DFT results

HCl adsorbed on silicon (100)-(2×1) with one NH2 and one H on every dimer, the NH2 groups lined up on the same side of the row, coverage 0.85 per nm², reacted: split into Cl (unbound) and H (on N), 1 Cl-H bond opened by HSE06-D3//r2SCAN+rVV10 (remark: not checked against measurements; other products may be lower) -> reactive adsorption energy from the gas (negative if exothermic) -0.97 eV
MeCHO adsorbed on α-cristobalite SiO2(101) with 4.9 single silanols per nm², coverage 0.61 per nm², reacted: C2H5O2 (with OH from the surface, on Si) by rev-vdW-DF2//r2SCAN+rVV10 (remark: the same calculation in r2SCAN+rVV10 missed its lab check; other products may be lower) -> reactive adsorption energy from the gas (negative if exothermic) -0.81 eV